polar o-phase (Pca21) Hf0.5Zr0.5O2 (010) film with 6 layers of metal ions and vacuum on both sides, polar axis c, Hf and Zr in alternate planes, 2×1 cell, bare, doped with 1 Sr for Hf and 1 O vacancy per 53 Å² cell, dopants in the outermost cation layer by LDA on r2SCAN+rVV10 geometries (remark: not checked against measurements) -> E_sol vs. SrO (rock salt, consumed) and HfO2 (monoclinic, released) -1.194 eV per Sr, doping-induced change in the vacuum level difference (dopant-side surface minus opposite surface) -1.41 eV